Calculated properties

[DFT-r2SCAN] Cu (Fm3̄m), unsupported (111) film with a thickness of 0.83 nm, made, thickness of 4 atomic planes (remark: not checked against measurements): E − E_bulk per atom at 0 K = 0.266 eV/atom, surface excess energy based on nominal area at 0 K = 1.54 J/m2
[r2SCAN+rVV10] methylated amorphous SiO2 (a model of SiOCH), with 2.8 Si-CH3 and 1.4 OH per nm², reaction O-H* + Ru(cymene)(chd) → O-Ru(cymene)(chd·H)* (Ru(cymene)(chd) = (1,3-cyclohexadiene)(p-cymene)ruthenium) at a full inhibitor layer of acetic acid (bound by AcOH + OH* → C2H3O2* + H2O; 0.7 per nm²), 1.45 nm² cell (remark: not checked against measurements; one patch of a glass that a learned potential made; the slab may have a lower form): reaction energy to the adsorbed products, relative to the separated reactants = -0.26 eV
[HSE06 on r2SCAN geometries] amorphous 3:1:2 indium-gallium-zinc oxide, In atom (bonded to 5 O at 2.07 to 2.18 Å) (the higher in coupling of 2 such), quenched structure 5, no defects (remark: such values missed their lab check, which had only other elements; a learned potential made the glass): ¹¹⁵In NQCC (C_Q) = 215 MHz
[HSE06-D3(BJ)//r2SCAN+rVV10] Si(100) (2×1) surface with two H per dimer, one on each dimer atom, reaction Si-H* + B2H6 → Si-B2H5* + H2 (ligand exchange on a hydrogen-ended surface), lateral cell area of 1.18 nm² (remark: not checked against measurements): adsorption energy before reaction, E(adsorbed) − E(separated) = -0.26 eV
[transition-state theory on r2SCAN+rVV10] amorphous sp²-bonded BN, reaction B-N + NH3 → B-NH2 + H-N of one molecule with one B-N bond, at one 1.48 Å bond picked for a low transition state, with the attacked B bonded to 3 N, and the leaving N to 3 B at angles of 102° and 143° to the bond (remark: not checked against measurements; the glass is a bond-switching model; may be several orders of magnitude too high; the highest of 2 saddles; rough, as the saddle's unstable mode wasn't resolved; no tunnelling or back reaction): log10 of the rate constant in s⁻¹ from the pre-reaction complex at 25 °C = 9.7, log10 of the reaction rate per bond in s⁻¹ at 25 °C, in equilibrium with the gas at 1 bar = 9.7
[rev-vdW-DF2] Al(Me-amd)I2 adsorbed on Al-terminated θ-CuAl2(001), Me-amd: N,N'-dimethylacetamidinate: max. C-N bond length (adsorbate) = 1.53 Å, intra-adsorbate C–C bond length = 1.52 Å, max. Al-I bond length (adsorbate) = 2.84 Å
[DFT-r2SCAN] wurtzite ZnO (P63mc), S on O's site next to interstitial H, charge +1, Cs symmetry, atom: the defect's H, with 1 O as neighbours (remark: further local modes may be missing): largest wavenumber from the one-atom partial Hessian (rest of the lattice frozen) = 3376 cm⁻¹, single-atom vibrational frequency along the axis of intermediate stiffness with all other atoms frozen = 850 cm⁻¹, lowest vibrational wavenumber from the single-atom partial Hessian (all other atoms frozen) = 703 cm⁻¹
[HSE06 ΔSCF on r2SCAN+rVV10 geometries] clean (110) surface of GaAs, Cl atom (bonded to Hf, and to Ga of the surface; one of 2 alike) of intact adsorbed HfCl4, surface concentration Γ = 0.74 nm⁻² (remark: its lab check passed, but had no case like this): Cl 2p3/2 core ionization energy (relative to the vacuum level of the surface with no adsorbate, calibrated using one experimental peak) = 203.96 eV
[PBE0-D3(BJ)//ωB97X-D3(BJ)] gas-phase ion-pair formation e⁻ + α-terpinene → C7H9⁻ (SMILES CC1=CC=[C]CC1) + iPr⁺ + e⁻, parent molecule: 1-isopropyl-4-methyl-1,3-cyclohexadiene (remark: not checked against measurements): thermodynamic threshold (T = 0 K) = 10.69 eV
[scalar-relativistic MP2] an isolated pair of neutral Be and Ga atoms, lowest electronic state found, relative to the separate atoms (remark: not checked against measurements): interaction energy at a separation of 0.8 Å = 59.34 eV, interaction energy at a separation of 0.9 Å = 38.70 eV, interaction energy at a separation of 1 Å = 26.16 eV, interaction energy at a separation of 1.1 Å = 17.99 eV, interaction energy at a separation of 1.2 Å = 12.38 eV, interaction energy at a separation of 1.3 Å = 8.438 eV
[r2SCAN+rVV10] Sb single atom on a free-standing 1H-MoS₂ monolayer with a single O-for-S substitution in the top S layer, at the energy maximum along the penetration reaction coordinate: E_def of the sheet = 7.77 eV
[r2SCAN+rVV10//rev-vdW-DF2] molecularly adsorbed ethylbenzene layer on ruthenium (101̄5), 1.69 nm² cell, PhEt: ethylbenzene (remark: not checked against measurements; at best metastable in rev-vdW-DF2; a forced packing, past saturation): coverage-averaged adsorption energy at 3.0/nm², per adsorbate, negative when stable = -1.80 eV
[rev-vdW-DF2//r2SCAN+rVV10] Si0.5Ge0.5(100), with OH on each dimer's Si and H on its Ge, on alternate sides of the row, reaction Ge-H* + aniline → Ge-NHPh* + H2, 1.22 nm² cell (remark: not checked against measurements; one random arrangement of the alloy): reaction energy to the adsorbed products, relative to the separated reactants = -0.35 eV, E(separated products) − E(separated reactants) = -0.26 eV, energy cost of desorbing the volatile by-product = 0.09 eV
[optB88-vdW//rev-vdW-DF2] reaction Al(CH3CH(CH2)CH3)2(Cp)* → Al(CH3CH(CH2)CH3)2* + (Cp)* on Al-terminated RuAl(100) (remark: the same calculation in rev-vdW-DF2 missed its lab check; no saddle, and the path may rise further): E_a along the proposed path (from the adsorbed reactant) = 0.08 eV, highest energy on the proposed pathway, relative to the vapour-phase reactant = -1.85 eV
[DFT-r2SCAN] amorphous 2:1:1 indium-gallium-zinc oxide, O atom (bonded to 2 In, 1 Ga and 1 Zn; 3.92 Å from the defect) at interstitial H (charge -1; as a hydroxyl; nearest metals Ga at 2.4 Å, Zn at 2.5 Å, In at 2.6 Å, Zn at 2.7 Å and Ga at 3.1 Å) (remark: not checked against measurements; a learned potential made the glass; metals trap two of the electrons, and in HSE06 such forms are almost never as stable as charge +1; includes a lasting rearrangement of the glass; without the cell's charged background, about 0.2 eV higher per unit of positive charge; with the core hole its sign may differ): ΔE_B(O 1s, initial state) with respect to the pristine-film O average = -0.03 eV, initial-state O 1s core-level shift (CLS) from the same atom's binding energy in the pristine structure = 0.09 eV
[optB88-vdW//rev-vdW-DF2] CH₃C(N)NH₂(ads) on CoAl(110) with Al/Co termination (remark: the same calculation in rev-vdW-DF2 missed its lab check): ΔE_f (vs. CH₄(g), NH₃(g), H₂(g)) = 0.84 eV